Calculated properties

- CuPd2 [No. 139]: HISS calculated bandgap energy 0.0 eV
- zirconium germanate [No. 15], Sc_Zr, 1 in 4: HSE (remark: doubtful: a hybrid seldom loses a moment, so this one has probably kept a false state from its start) calculated largest spacing between adjacent energy levels near the Fermi level 5.598 eV, calculated energy gap between occupied and unoccupied states 0.000 eV, total spin moment m_s of the cell 0.000 Bohr magnetons, maximum spin magnetic moment on a single atom 0.000 Bohr magnetons
- TiV3In2C2 [P3m1], neutral V vacancy (site 1 of 3), 32-atom cell, from the pure elements: BLYP (remark: doubtful: it includes the strain energy of another functional's geometry) defect formation energy 2.3 eV
- PuCo2Si2 [Fmmm], neutral Si vacancy, 30-atom cell: GGA-PBEsol average outward displacement of the defect's nearest neighbors -0.060 Å, maximum host-atom displacement 0.108 Å
- Tl2ScLaSe4 [No. 10], Zn_Tl (site 2 of 2), 1 in 8: MS-B86bl total spin moment m_s of the cell 1 Bohr magnetons, maximum spin magnetic moment on a single atom 0.238 Bohr magnetons
- AuAg5 [P-62m], (10-10) surface, 8.6 Å film: r²SCAN surface energy σ 1.0 J m⁻²
- Nb2CSTe [No. 156], two-dimensional structure, 1 layer: HSE06+D3(BJ) (remark: doubtful: it includes the strain energy of another functional's geometry) E_form -0.8 eV atom⁻¹
- ordered MgSe0.5Te0.5 [No. 122], (110) surface, 8.8 Å film: GGA-PBEsol conduction band minimum below the vacuum level 3.5 eV
- ordered GaP0.5Sb0.5 [No. 1], Cd_Ga (site 4 of 6), 1 in 12: TM (remark: doubtful: it includes the strain energy of another functional's geometry) substitution energy E_sub 1.0 eV
- MoSi2-type Au2Al [I4/mmm], (100) surface, 11.7 Å film: DFT-LDA E_vac − E_F 4.9 eV
- IrTiO4 [No. 109], (110) surface, 9.3 Å film: HSE12s (remark: doubtful: this k-mesh is coarse for a metal) ionization energy 7.3 eV
- Ga5Mg2 [No. 139], In_Mg, 1 in 12: GGA-PBEsol substitution energy E_sub 0.8 eV
- CdAg3RbC6N6 [No. 149], neutral Li_i, 34-atom cell, from the pure elements: r²SCAN defect formation energy -0.2 eV
- Cu3Mg2P [No. 194]: GGA-PBEsol c33 217.1 GPa, c44 53.42 GPa, Poisson's ratio (Voigt–Reuss–Hill average) 0.274, polycrystalline longitudinal sound velocity 5.787 km s⁻¹, transverse elastic wave velocity in the polycrystal 3.228 km s⁻¹, Debye temperature from elastic constants 447.2 K
- LaPd5Al2 [I4/mmm], (100) surface, 6.2 Å film: HSE (remark: doubtful: it includes the strain energy of another functional's geometry) surface energy σ 1.4 J m⁻²
- Al3Ga3As2Sb4 [No. 25], neutral Ga_Sb (site 1 of 3), 24-atom cell: optPBE-vdW calculated energy gap between occupied and unoccupied states 0.000 eV
- Al2InNP2 [No. 44], (100) surface, 9.4 Å film: GGA-PBEsol ionization energy 5.5 eV
- GaZn2CuSe4 [No. 160]: GGA-PBEsol lattice parameter a 3.986 Å, length of lattice vector c 38.77 Å
- Zn2AgHf2 [No. 127]: GGA-PBEsol (remark: without LO-TO splitting) highest optical phonon frequency at Γ 246 1/cm
- Al2PtBa [No. 63], neutral Al_Pt, 32-atom cell: MS-B86bl density of states within about 0.4 eV of the Fermi energy 0.504 states/eV per atom
- CrCu2S4 [No. 111]: r2SCAN+rVV10 E_form -0.5 eV atom⁻¹
- Cu5Al2 [R-3m]: GGA-PBEsol c33 267.3 GPa, c44 53.95 GPa, Poisson's ratio (Voigt–Reuss–Hill average) 0.326, polycrystalline longitudinal sound velocity 5.444 km s⁻¹, transverse elastic wave velocity in the polycrystal 2.767 km s⁻¹, Debye temperature from elastic constants 398.9 K
- vanadium oxydifluoride [No. 34]: HSEsol (remark: doubtful) calculated largest spacing between adjacent energy levels near the Fermi level 3.265 eV
- famatinite-type Cu3SbSe4, Pd_Sb, 1 in 4: TM (remark: doubtful: it includes the strain energy of another functional's geometry) substitution energy E_sub 0.6 eV
- AlPt3Ca2Si4 [No. 21], Pd_Pt (4-fold site), 1 in 9: HSE (remark: doubtful: it includes the strain energy of another functional's geometry) substitution energy E_sub 0.4 eV
- NbW2Mo4 [Fmmm], (110) surface, 5.1 Å film: DFT-LDA (remark: doubtful: it includes the strain energy of another functional's geometry) surface energy σ 3.6 J m⁻²
- OsK2O2Cl4 [No. 139], (101) surface, 21.7 Å film: HSE (remark: doubtful: the cells may differ in a second way, such as a distortion that only some of them made, so their differences needn't come from the stated change) calculated bandgap energy 3.3 eV
- AgCaAsO4 [No. 63], Ge_As, 1 in 4: optPBE-vdW calculated largest spacing between adjacent energy levels near the Fermi level 1.602 eV, calculated energy gap between occupied and unoccupied states 0.000 eV
- MoCoP2 [No. 194], (11-20) surface, 8.2 Å film: HSE12 E_vac − E_F 4.8 eV
- SnSrK2Cl6 [No. 146], neutral Li_i, 30-atom cell, from the pure elements: GGA-PBEsol defect formation energy -0.1 eV
- PtCo2, (001) surface slab, about 11 Å thick: HISS calculated bandgap energy 0.0 eV
- Au3Ag [Cmmm]: HISS density of states within about 0.4 eV of the Fermi energy 0.217 states/eV per atom